When the aqueous cleavage of the Ge-Ge bond of Ge(OH)-Ge at a corner of a ten-atom cage cut from germanium and capped with H, as on a (111) face (a cluster model of germanium) by HF (microsolvated by 3 extra waters, 1 mol/L etchant, associative route) is calculated with ωB97M-V/SMD//B3LYP-D4 (remark: this method missed its lab check; rough, as its top isn't a saddle; ωB97M-V's barriers for Ge and SiGe are far above those from measured etch rates), the gas-phase electronic energy component of the Gibbs free energy of activation at 25 °C is 87.5 kJ/mol, the implicit-solvent correction to the activation free energy at 25 °C is -9.6 kJ/mol, the zero-point energy contribution to the Gibbs free energy of activation at 25 °C is 0.4 kJ/mol, the thermal enthalpy contribution to the Gibbs free energy of activation at 25 °C is 1.9 kJ/mol and the activation entropy term −TΔS‡ at 25 °C is 49.8 kJ/mol. When the aqueous cleavage of the Si-O bond of SiF3-OSiH3 (a cluster model of SiO2) by OH⁻ (6 further explicit waters, etchant at 1 mol/L, associative path) is calculated with ωB97M-V/SMD//B3LYP-D4 (remark: this method missed its lab check), the gas-phase electronic energy component of the Gibbs free energy of activation at 25 °C is 91.0 kJ/mol, the implicit-solvent correction to the activation free energy at 25 °C is -41.9 kJ/mol, the zero-point energy contribution to the Gibbs free energy of activation at 25 °C is -3.4 kJ/mol, the thermal enthalpy contribution to the Gibbs free energy of activation at 25 °C is -5.0 kJ/mol and the activation entropy term −TΔS‡ at 25 °C is 11.8 kJ/mol. We ran ωB97M-V/SMD//B3LYP-D4 on hydrolysis of the Si–O bond in the SiO2 cluster model Si(OSiH3)F2-OSiH3 by H2O in aqueous solution (in water alone, 1 additional explicit solvent water, associative mechanism) (remark: this method missed its lab check) and found that its gas-phase electronic energy component of the Gibbs free energy of activation at 25 °C is 49.4 kJ/mol, its implicit-solvent correction to the activation free energy at 25 °C is -36.2 kJ/mol, its zero-point energy contribution to the Gibbs free energy of activation at 25 °C is 9.1 kJ/mol, its thermal enthalpy contribution to the Gibbs free energy of activation at 25 °C is -8.4 kJ/mol and its activation entropy term −TΔS‡ at 25 °C is 57.6 kJ/mol. When the aqueous cleavage of the Si-O bond of Si(OSiH3)2F-OSiH3 (a cluster model of SiO2) by H2SO4 (3 further explicit waters, etchant at 1 mol/L, its parts already together, associative path) is calculated with ωB97M-V/SMD//B3LYP-D4 (remark: this method missed its lab check), the gas-phase electronic energy component of the Gibbs free energy of activation at 25 °C is -120.9 kJ/mol and the implicit-solvent correction to the activation free energy at 25 °C is 117.9 kJ/mol. We ran ωB97M-V/SMD//B3LYP-D4 on the aqueous cleavage of the Si-Si bond of SiH(OSiH3)(SiH3)-SiH3 (a cluster model of silicon's native oxide) by water (helped by H3PO4) (microsolvated by 3 extra waters, 1 mol/L etchant, associative route) (remark: this method missed its lab check) and found that its gas-phase electronic energy component of the Gibbs free energy of activation at 25 °C is 80.9 kJ/mol, its implicit-solvent correction to the activation free energy at 25 °C is -22.0 kJ/mol, its zero-point energy contribution to the Gibbs free energy of activation at 25 °C is 4.0 kJ/mol, its thermal enthalpy contribution to the Gibbs free energy of activation at 25 °C is -3.1 kJ/mol and its activation entropy term −TΔS‡ at 25 °C is 62.9 kJ/mol. When the oxidation of the Zn–Se bond in the ZnSe cluster model Zn(OH)(H2O)2-SeH by H2O2 in aqueous solution (3 additional explicit water molecules, 1 M etchant, stepwise oxidation) is calculated with ωB97M-V/SMD//B3LYP-D4 (remark: this method missed its lab check; probably too high, as this functional overestimates saddles with a long O-O bond; the metal has fewer neighbors than in many solids, so may react far more easily than its film; the metal may hold too few waters; ωB97M-V's barriers on metals are below measured ones), the gas-phase electronic energy component of the Gibbs free energy of activation at 25 °C is 125.9 kJ/mol, the implicit-solvent correction to the activation free energy at 25 °C is 0.5 kJ/mol, the zero-point energy contribution to the Gibbs free energy of activation at 25 °C is -9.8 kJ/mol, the thermal enthalpy contribution to the Gibbs free energy of activation at 25 °C is 0.7 kJ/mol and the activation entropy term −TΔS‡ at 25 °C is -0.3 kJ/mol. When Si–N bond cleavage by aqueous H2PO4⁻ in the silicon nitride cluster model Si(NHSiH3)(NH2)2-NHSiH3 (microsolvated by 3 extra waters, 1 mol/L etchant, associative route) is calculated with ωB97M-V/SMD//B3LYP-D4 (remark: this method missed its lab check; ωB97M-V's Si-N barriers are far below those from measured etch rates), the gas-phase electronic energy component of the Gibbs free energy of activation at 25 °C is -46.0 kJ/mol, the implicit-solvent correction to the activation free energy at 25 °C is 5.2 kJ/mol, the zero-point energy contribution to the Gibbs free energy of activation at 25 °C is 16.9 kJ/mol, the thermal enthalpy contribution to the Gibbs free energy of activation at 25 °C is -1.4 kJ/mol and the activation entropy term −TΔS‡ at 25 °C is 57.9 kJ/mol. When HF2⁻ attack on a Zr(OH)F2-OZr(OH)3 cluster representing ZrO2 with Zr–O bond rupture in aqueous medium (explicit solvation by 3 further H2O, 1 mol dm⁻³ etchant, mechanism in which the metal first coordinates the new ligand) is calculated with ωB97M-V/SMD//B3LYP-D4 (remark: this method missed its lab check; the metal has fewer neighbors than in many solids, so may react far more easily than its film; the metal may hold too few waters; ωB97M-V's barriers on metals are below measured ones; forms with a further bridge, which can be much lower, were left out), the gas-phase electronic energy component of the Gibbs free energy of activation at 25 °C is 48.6 kJ/mol, the implicit-solvent correction to the activation free energy at 25 °C is -0.2 kJ/mol, the zero-point energy contribution to the Gibbs free energy of activation at 25 °C is -4.0 kJ/mol, the thermal enthalpy contribution to the Gibbs free energy of activation at 25 °C is -1.2 kJ/mol and the activation entropy term −TΔS‡ at 25 °C is 2.5 kJ/mol. We ran ωB97M-V/SMD//B3LYP-D4 on hydrolysis of the Mo–O bond in the MoO3 cluster model MoO2(OH)-OMoO2OH by H2O in aqueous solution (hydrolysis pathway, in pure water, 6 extra water molecules treated explicitly) (remark: this method missed its lab check; the metal has fewer neighbors than in many solids, so may react far more easily than its film; the metal may hold too few waters; ωB97M-V's barriers on metals are below measured ones; forms with a further bridge, which can be much lower, were left out) and found that its gas-phase electronic energy component of the Gibbs free energy of activation at 25 °C is 22.4 kJ/mol, its implicit-solvent correction to the activation free energy at 25 °C is 23.3 kJ/mol, its zero-point energy contribution to the Gibbs free energy of activation at 25 °C is -2.3 kJ/mol, its thermal enthalpy contribution to the Gibbs free energy of activation at 25 °C is -3.5 kJ/mol and its activation entropy term −TΔS‡ at 25 °C is 9.0 kJ/mol. We ran ωB97M-V/SMD//B3LYP-D4 on the aqueous cleavage of the Si-O bond of Si(OH)3-OC2H5 (a cluster model of deposited SiO2) by water (associative pathway in pure water, 3 extra explicit H2O) (remark: this method missed its lab check) and found that its gas-phase electronic energy component of the Gibbs free energy of activation at 25 °C is 15.9 kJ/mol, its implicit-solvent correction to the activation free energy at 25 °C is 8.2 kJ/mol, its zero-point energy contribution to the Gibbs free energy of activation at 25 °C is 16.4 kJ/mol, its thermal enthalpy contribution to the Gibbs free energy of activation at 25 °C is -6.8 kJ/mol and its activation entropy term −TΔS‡ at 25 °C is 60.2 kJ/mol. When the aqueous cleavage of the Si-O bond of Si(OH)F2-OSiH3 (a cluster model of SiO2) by HF2⁻ (6 further explicit waters, etchant at 1 mol/L, associative path) is calculated with ωB97M-V/SMD//B3LYP-D4 (remark: this method missed its lab check), the gas-phase electronic energy component of the Gibbs free energy of activation at 25 °C is -2.1 kJ/mol, the implicit-solvent correction to the activation free energy at 25 °C is -27.8 kJ/mol, the zero-point energy contribution to the Gibbs free energy of activation at 25 °C is 4.2 kJ/mol, the thermal enthalpy contribution to the Gibbs free energy of activation at 25 °C is -0.4 kJ/mol and the activation entropy term −TΔS‡ at 25 °C is 55.2 kJ/mol. When hydrolysis of the In–As bond in the InAs cluster model In(OH)2(H2O)-AsH2 by H2O in aqueous solution (hydrolysis pathway, in pure water, 6 extra water molecules treated explicitly) is calculated with ωB97M-V/SMD//B3LYP-D4 (remark: this method missed its lab check; the metal has fewer neighbors than in many solids, so may react far more easily than its film; the metal may hold too few waters; ωB97M-V's barriers on metals are below measured ones), the gas-phase electronic energy component of the Gibbs free energy of activation at 25 °C is 204.3 kJ/mol, the implicit-solvent correction to the activation free energy at 25 °C is -89.0 kJ/mol, the zero-point energy contribution to the Gibbs free energy of activation at 25 °C is -13.7 kJ/mol, the thermal enthalpy contribution to the Gibbs free energy of activation at 25 °C is -3.5 kJ/mol and the activation entropy term −TΔS‡ at 25 °C is 7.0 kJ/mol. When Si–C bond cleavage in SiF3-CH2Si(OH)3 (SiC or SiCO cluster model) via acid hydrolysis with H3O⁺ in water (microsolvated by 3 extra waters, 1 mol/L etchant, associative route) is calculated with ωB97M-V/SMD//B3LYP-D4 (remark: this method missed its lab check; probably too high, as the hydronium must stay beside the bond), the gas-phase electronic energy component of the Gibbs free energy of activation at 25 °C is 130.2 kJ/mol, the implicit-solvent correction to the activation free energy at 25 °C is -16.0 kJ/mol, the zero-point energy contribution to the Gibbs free energy of activation at 25 °C is 6.5 kJ/mol, the thermal enthalpy contribution to the Gibbs free energy of activation at 25 °C is -8.7 kJ/mol and the activation entropy term −TΔS‡ at 25 °C is 72.9 kJ/mol. We ran ωB97M-V/SMD//B3LYP-D4 on the aqueous cleavage of the Al-O bond of [Al(OH)3-OSi(OH)3]⁻ (a cluster model of a silicate of Al) by water (hydrolysis pathway, in pure water, 3 extra water molecules treated explicitly) (remark: this method missed its lab check; the metal has fewer neighbors than in many solids, so may react far more easily than its film; the metal may hold too few waters; ωB97M-V's barriers on metals are below measured ones; forms with a further bridge, which can be much lower, were left out) and found that its gas-phase electronic energy component of the Gibbs free energy of activation at 25 °C is 41.5 kJ/mol, its zero-point energy contribution to the Gibbs free energy of activation at 25 °C is -5.3 kJ/mol, its thermal enthalpy contribution to the Gibbs free energy of activation at 25 °C is -1.2 kJ/mol and its activation entropy term −TΔS‡ at 25 °C is 3.0 kJ/mol. When the aqueous oxidation of the Si-Si bond of SiH(OH)-SiH2 in the ring SiH(OH)(SiH2)5 (a cluster model of amorphous silicon) by H2O2 (3 additional explicit water molecules, 1 M etchant, stepwise oxidation) is calculated with ωB97M-V/SMD//B3LYP-D4 (remark: this method missed its lab check), the gas-phase electronic energy component of the Gibbs free energy of activation at 25 °C is 14.8 kJ/mol, the implicit-solvent correction to the activation free energy at 25 °C is 22.7 kJ/mol, the zero-point energy contribution to the Gibbs free energy of activation at 25 °C is -3.9 kJ/mol, the thermal enthalpy contribution to the Gibbs free energy of activation at 25 °C is -2.3 kJ/mol and the activation entropy term −TΔS‡ at 25 °C is 58.1 kJ/mol. When the aqueous cleavage of the Si-O bond of Si(OH)3-OSi(OH)3 (a cluster model of SiO2) by H3PO4 with H3O⁺ (3 further explicit waters, etchant at 1 mol/L, its parts already together, associative path) is calculated with ωB97M-V/SMD//B3LYP-D4 (remark: this method missed its lab check), the gas-phase electronic energy component of the Gibbs free energy of activation at 25 °C is -29.2 kJ/mol, the implicit-solvent correction to the activation free energy at 25 °C is 23.4 kJ/mol, the zero-point energy contribution to the Gibbs free energy of activation at 25 °C is 11.7 kJ/mol and the thermal enthalpy contribution to the Gibbs free energy of activation at 25 °C is -7.6 kJ/mol.